With r2SCAN meta-GGA, we obtain for ErPN2 in P21/m a formation energy of -1.38 eV/atom.

Calculations on Mn3CoPt12 in P4/mmm with r2SCAN meta-GGA yield a formation energy of -0.41 eV/atom.

With r2SCAN meta-GGA, we obtain for Mg₃TiRh₄ in P4/mmm a formation energy of -0.69 eV/atom.

With r²SCAN+U, we obtain for Mn₂(PO₄)₃ in R3̄ a formation energy of -2.07 eV/atom.